formula & space group & method & result \\
\hline
Ag$_2$ZnC$_2$O$_6$ & R-3 & r2SCAN & electron Fröhlich coupling constant 2.94; polaron binding energy for electrons 131 meV; electron polaron effective mass 1.2 mₑ; Fröhlich α (holes) 7.26; effective longitudinal optical phonon frequency 44 meV \\
Ga$_5$AgSe$_4$S$_4$ & P-42m & r2SCAN & electron Fröhlich coupling constant 0.550; polaron binding energy for electrons 17 meV; electron polaron effective mass 0.23 mₑ; Fröhlich α (holes) 1.39; stabilisation energy of the hole polaron 43 meV; m$_{pol}$ (holes) 1.3 mₑ \\